When the bismuth-silicon pair (Bi(Si)–Si(i)) in diamond cubic Si (space group Fd-3m) (charge 0, spin 1/2, about Cs symmetry, nucleus: Si with 4 Si at 2.35 to 2.43 Å, 3.24 Å from the atom with the most spin, mean of 2 alike) is calculated with PBEsol on HSE06 geometries (remark: the isotropic part lacks core polarization), the Si-29 contact hyperfine constant is -79.3 MHz and the anisotropic part b of the silicon-29 hyperfine interaction (where A∥ = a + 2b) is -1.54 MHz.

When B on Si's site next to N on O's site in Si2N2O (space group Cmc21) (charge +1, spin 1/2, about C1 symmetry, nucleus: Si with 4 N at 1.66 to 1.77 Å, 1.75 Å from the atom with the most spin) is calculated with PBEsol on HSE06 geometries (remark: the isotropic part lacks core polarization), the Si-29 contact hyperfine constant is 28.7 MHz and the anisotropic part b of the silicon-29 hyperfine interaction (where A∥ = a + 2b) is 2.04 MHz.

When the boron-sulfur pair (B(Si)–S(C)) in 4H-SiC (4H polytype, charge 0, spin 1/2, on the hexagonal site of C and the hexagonal site of Si, about Cs symmetry, nucleus: Si with 4 C at 1.88 to 1.89 Å, 3.1 Å from the atom with the most spin, mean of 2 alike) is calculated with r²SCAN on HSE06 geometries (remark: the cell is far too small for this state; sensitive to the k-mesh; rough, as it's sensitive to the k-mesh; the isotropic part lacks core polarization), the Si-29 contact hyperfine constant is -26.2 MHz and the anisotropic part b of the silicon-29 hyperfine interaction (where A∥ = a + 2b) is -1.58 MHz.

When the carbon-titanium pair (C(Si)–Ti(Si)) in beta-Si3N4 (charge -3, spin 1/2, about C1 symmetry, nucleus: Si with 4 N at 1.67 to 1.76 Å, 3.03 Å from the atom with the most spin) is calculated with PBEsol on HSE06 geometries (remark: the isotropic part lacks core polarization), the Si-29 contact hyperfine constant is -36.0 MHz and the anisotropic part b of the silicon-29 hyperfine interaction (where A∥ = a + 2b) is -0.46 MHz.